DFT results

| compound | symmetry | system | theory | result |
|---|---|---|---|---|
| La2Au4Ag3 | Fmmm, #69 | - | r²SCAN | lattice constant a 5.540 Å; lattice constant b 9.503 Å; lattice constant c 14.78 Å; density 11.86 g/cm³; mean distance to the nearest neighbour 2.904 Å; shortest distance between two atoms 2.750 Å |
| TaNbSi2P2 | P4mm | - | r²SCAN | lattice constant a 3.426 Å; lattice constant c 7.734 Å; density 7.170 g/cm³; mean distance to the nearest neighbour 2.552 Å; mean distance from Ta to its 9 nearest neighbours 2.641 Å |
| ordered In0.8Al0.2P0.4As0.6 | Imm2, #44 | sulfur at the phosphorus position (next to 4 In), substituted fraction x = 1/6 | r²SCAN | lattice constant a 4.206 Å; lattice constant b 4.216 Å; lattice constant c 29.83 Å; mean distance from the doped site to its 4 nearest neighbours 2.644 Å; change in volume per atom 1.109 % |
| RbNaPb2Sb2 | Cm | - | GGA-PBEsol | lattice constant a 7.852 Å; lattice constant b 4.554 Å; lattice constant c 11.97 Å; density 5.946 g/cm³; mean distance to the nearest neighbour 3.119 Å; mean distance from Na to its 7 nearest neighbours 3.305 Å |
| AgCu5 | Cmmm, #65 | gold at the copper position (site 2 of 3), substituted fraction x = 1/30 | r²SCAN | lattice constant a 3.672 Å; lattice constant b 11.03 Å; lattice constant c 3.740 Å; mean distance from the doped site to its 12 nearest neighbours 2.661 Å; change in volume per atom 1.509 % |
| EuMoO4Cl | C2/m, #12 | - | GGA-PBEsol | lattice constant a 10.41 Å; lattice constant b 7.381 Å; lattice constant c 6.878 Å |
| TiSi3TaC5 | P3m1 | Zr substituting for Ta, 1 in 4 | r²SCAN | lattice constant a 3.197 Å; lattice constant c 13.30 Å; mean distance from the doped site to its 4 nearest neighbours 2.135 Å; change in volume per atom 0.853 % |
| Ca2Pt3CuAs4 | C222, #21 | silicon at the arsenic position (site 2 of 3), substituted fraction x = 1/12 | r²SCAN | lattice constant a 6.033 Å; lattice constant b 6.046 Å; lattice constant c 10.28 Å; mean distance from the doped site to its 4 nearest neighbours 2.410 Å; change in volume per atom -0.882 % |
| MgTiAuAg | F-43m, #216 | lithium at the silver position, substituted fraction x = 1/8 | r²SCAN | lattice constant a 6.488 Å; mean distance from the doped site to its 8 nearest neighbours 2.816 Å; change in volume per atom -0.448 % |
| Y5Al3C4 | P4/mbm, #127 | silicon at the carbon position (next to 1 Al), substituted fraction x = 1/16 | r²SCAN | lattice constant a 11.00 Å; lattice constant c 3.538 Å; mean distance from the doped site to its nearest neighbour 2.360 Å; change in volume per atom 2.378 % |
| LiSb3O4Cl2 | Amm2 | Mg substituting for Sb (site 1 of 3), 1 in 9 | r²SCAN | lattice constant a 5.307 Å; lattice constant b 5.234 Å; lattice constant c 11.80 Å; mean distance from the doped site to its 4 nearest neighbours 2.137 Å; change in volume per atom -0.866 % |
| In3SeF7 | - | Cl substituting for F (site 1 of 3) in a sheet, 1 in 21 | r²SCAN | lattice constant a 6.890 Å; height between the outermost atoms 3.559 Å; mean distance from the doped site to its 3 nearest neighbours 2.689 Å; change in area per atom 1.206 % |
| Mg9In4 | I4/m, #87 | - | r²SCAN | lattice constant a 11.39 Å; lattice constant c 4.511 Å |
| ordered Mg0.5Zn0.5Te | I-42d, #122 | - | HSE | lattice constant a 6.324 Å; lattice constant c 12.54 Å; density 4.567 g/cm³; mean distance to the nearest neighbour 2.702 Å; shortest distance between two atoms 2.671 Å |
| Rb2KOCl | Cmcm | - | HSE | lattice constant a 4.173 Å; lattice constant b 14.36 Å; lattice constant c 9.879 Å; density 2.934 g/cm³; mean distance to the nearest neighbour 2.807 Å; shortest distance between two atoms 2.652 Å |
| MgCu2SiS2Se2 | Fmm2, #42 | - | r²SCAN | lattice constant a 7.812 Å; lattice constant b 7.832 Å; lattice constant c 10.55 Å; density 4.133 g/cm³; mean distance to the nearest neighbour 2.263 Å; shortest distance between two atoms 2.160 Å |